DFT results

the aqueous cleavage of the Si-N bond of Si(NHSiH3)(OSiH3)(OH)-NHSiH3 (a cluster model of silicon oxynitride) by HF with H3O⁺, 3 further explicit waters, etchant at 1 mol/L, its parts already together, associative path; LC-ωPBE-D3(BJ)/SMD//B3LYP-D4 (remark: this method missed its lab check; ωB97M-V's Si-N barriers are far below those from measured etch rates); free energy of activation ΔG_act (25 °C, max. rise from reactants or any prior minimum) 32.6 kJ/mol; log10 k (Eyring, per bond, k in s⁻¹, 25 °C, 1 M preassociated etchant) 7.1
Si0.5Ge0.5(100)-(2×1), with one H on each dimer atom, after adsorbing 3.3 O per nm², 1.23 nm² cell; r2SCAN+rVV10 (remark: a rebuilt layer, which a real surface needn't reach; one random arrangement of the alloy; this method missed its lab check on level shifts); E_VBM − E_vac of the slab -5.10 eV; LUMO level of the slab relative to vacuum -3.52 eV
electron-induced dipolar dissociation of gaseous C2H5Cl into CH2Cl⁺ and CH3⁻, parent molecule: chloroethane; CCSD(T)//ωB97X-D3(BJ) (remark: not checked against measurements); thermochemical threshold at 0 K 12.41 eV
pristine W(110), Mo(CO)6 adsorbed on a full inhibitor layer of thiophene (bound by thiophene → C4H4S*; 2.7 per nm²), 1.48 nm² cell; transition-state theory on rev-vdW-DF2//r2SCAN+rVV10 (remark: not checked against measurements; with estimated vibrations); activation energy for molecular desorption from the Arrhenius equation at 250 °C 0.38 eV; lg(k_des/s⁻¹), molecular desorption, T = 150 °C 11.9; lg(k_des/s⁻¹), molecular desorption, T = 250 °C 12.8
ZnTe (space group F-43m), Re on Zn's site; r2SCAN+rVV10 with HSE06 band edges (remark: a further charge may be stable); lowest stable charge state -2 e
gas-phase dissociative ionization e⁻ + Ir(MeCp)(CO)2 → Ir(MeCp)(CO)⁺ + CO + 2 e⁻; r2SCAN-D4//ωB97X-D3(BJ) (remark: not checked against measurements); thermochemical threshold at 0 K 9.96 eV
the reaction SiHCl* → SiH* + Cl* on Si-terminated IrSi(011) (axes b < a < c); r2SCAN+rVV10//rev-vdW-DF2 (remark: not checked against measurements); reaction energy for separately adsorbed reactants and products -0.04 eV
unsupported 6-cation-layer ZrO2 (001) slab cleaved from the tetragonal P42/nmc phase, indexed on a 3.6 × 3.6 × 5.2 Å cell, 2×1 cell, bare; r2SCAN+rVV10 (remark: not checked against measurements; the k-mesh can miss a band edge); E_ea relative to the bulk conduction-band edge (mean of both sides) 3.54 eV
Ru(EtCp)(dmpd) adsorbed on Ru(0001) precovered with 0.6 (EtCp) per nm², 1.59 nm² cell, dmpd: 2,4-dimethylpentadienyl; rev-vdW-DF2 (remark: this method missed its lab check on clean surfaces); binding energy to the surface (negative if bound) -1.27 eV; ΔE_ads relative to the clean surface (positive = weaker adsorption) 0.23 eV
bare Ir(111) surface, Al atom (in C3H9AlN; bonded to N, and to 3 Ir of the surface) of reacted AlH3(NMe3) (split into C3H9AlN (on Ir) and 3 × H (on Ir)), coverage 0.98 per nm²; r2SCAN ΔSCF on r2SCAN+rVV10 geometries (remark: not checked against measurements; other products may be lower); core-level Al 2p3/2 binding-energy shift (relative to Al bonded to 3 H and N in gaseous AlH3(NMe3), after adding the adsorbate-free surface's work function) 0.70 eV; initial-state part of the Al 2p3/2 shift (relative to Al bonded to 3 H and N in gaseous AlH3(NMe3), after adding the adsorbate-free surface's work function) 3.66 eV; final-state (screening) part of the Al 2p3/2 shift (relative to Al bonded to 3 H and N in gaseous AlH3(NMe3), after adding the adsorbate-free surface's work function) -2.96 eV
vacant O site in amorphous InGaZnO4 (270 K/ps quench), mean over sites; DFT (r2SCAN) (remark: a learned potential made the glass; not checked against measurements); lowest vacancy hopping barrier for a single hop in the +2 charge state 0.67 eV
fragmentation of gaseous WO2(NH2)2 into WO2(NH2) and NH2⁻ upon electron capture; PBE0-D3(BJ)//ωB97X-D3(BJ) (remark: not checked against measurements); thermochemical threshold at 0 K 3.74 eV
HfO2(-111) (monoclinic, hydroxylated, 2.3 terminal OH nm⁻² + 2.3 bridging OH nm⁻²), reacted HBr (split into Br (on Hf) and H (on O)), coverage 0.76 per nm²; r2SCAN on r2SCAN+rVV10 geometries (remark: other products may be lower); vacuum-level shift upon adsorption (vs. the adsorbate-free surface) 0.23 eV
H⁻ + HfHF⁺ ion-pair channel of gas-phase HfH2F under electron impact; PBE0-D3(BJ)//ωB97X-D3(BJ) (remark: not checked against measurements; a structure keeps a stray imaginary mode); thermochemical threshold at 0 K 9.70 eV
gaseous InClBr, name: bromochloroindium; binary-encounter-Bethe (BEB) theory on Hartree-Fock orbitals with an ωB97M-V threshold (remark: not checked against measurements); Maxwellian electron-impact ionization rate coefficient at T_e = 2 eV 3.5e-16 m³/s; Maxwellian electron-impact ionization rate coefficient at T_e = 3 eV 2.8e-15 m³/s; Maxwellian electron-impact ionization rate coefficient at T_e = 5 eV 1.8e-14 m³/s; Maxwellian electron-impact ionization rate coefficient at T_e = 10 eV 8.5e-14 m³/s
clean Si(111)-2×2 with adatoms, band of the Si-Cl stretch of Cl bonded to Si (2 modes per cell) at the reacting site after the step SiH2Cl2(g) → SiH2Cl* + Cl* (at an adatom and the nearest rest atom (bare Si and bare Si)), 1.5 nm² cell; DFT (PBEsol) (remark: not checked against measurements; the product may have lower forms; rough, from few k-points); in-plane infrared intensity I_x + I_y per cell 64 km/mol
wurtzite Al0.67Sc0.33N with B on 16.7% of the cation sites, stress-free, one quasi-random Al24Sc16B8N48 cell, uniform polarization reversal through the layered hexagonal structure; DFT (r2SCAN) (remark: not checked against measurements); switching barrier E_b 197.1 meV per formula unit; end-point energy difference of the switching path (final minus initial) at fixed dopant arrangement 27.8 meV per formula unit
Ag (space group No. 225), Al_Ag at the (111) intrinsic stacking fault; PBEsol on rescaled r2SCAN geometries (VASP) (remark: not checked against measurements); segregation energy at the site closest to the fault plane (negative = bound) -0.035 eV
amorphous TiO2 with 4.1 OH/nm², TiCl4 adsorbed on a full inhibitor layer of butanethiol (bound by BuSH + OH* → C4H9S* + H2O; 2.7 per nm²), less one molecule per cell,, 1.46 nm² cell, gas at 10 Pa; transition-state theory on optB88-vdW//r2SCAN+rVV10 (remark: not checked against measurements; one patch of a glass that a learned potential made; with estimated vibrations); log10 θ_mol,eq (fractional, non-reactive) at 250 °C 0.0
Cl atom transfer from adsorbed SiCl2CH3 to the Si-terminated (112) surface of tetragonal MoSi2, leaving SiClCH3*; harmonic transition-state theory on RPBE//rev-vdW-DF2 (remark: no saddle, as the path falls straight to the products); lg(k_fwd/s⁻¹) at 200 °C 4.2; lg(k_fwd/s⁻¹) at 300 °C 5.6; lg(k_fwd/s⁻¹) at 400 °C 6.5; 300 °C reverse rate constant per site at unit coverages, log10(k/s⁻¹) 4.7
clean Cu2O(111), ordered monolayer of the phosphonic acid C7H9O3P (R-PO(OH)2 → RPO3H* + H*, R = benzyl, H* on a surface anion), 4.84 molecules per nm², 3 per cell; rev-vdW-DF2 (remark: not checked against measurements; a non-stoichiometric surface may be more stable; not every molecule is bonded to the surface; protons moved, so the layer isn't quite the equation's product; includes a rearrangement of the surface); per-molecule reaction energy ΔE_r (from the uncoated surface and gaseous reactant, ΔE_r < 0 favorable) -2.18 eV; reaction energy per unit area relative to the uncoated surface and gas-phase molecules (negative = favorable) -10.6 eV/nm²
the gas-phase ion-pair formation e⁻ + GaMe2(SH) → GaMe(SH)⁺ + CH3⁻ + e⁻; B2GP-PLYP-D3(BJ)//ωB97X-D3(BJ) (remark: not checked against measurements); thermochemical threshold at 0 K 9.76 eV
OH on the bare cobalt (0001) surface, coverage 1.19 per nm², intact; vdW-DF2 (remark: the same calculation in r2SCAN+rVV10 missed its lab check); ΔE_ads (negative means binding) -3.22 eV
gas-phase dissociative electron attachment e⁻ + SnH3(OiPr) → SnH3⁻ + OiPr; PBE0-D3(BJ)//ωB97X-D3(BJ) (remark: not checked against measurements); thermochemical threshold at 0 K 1.32 eV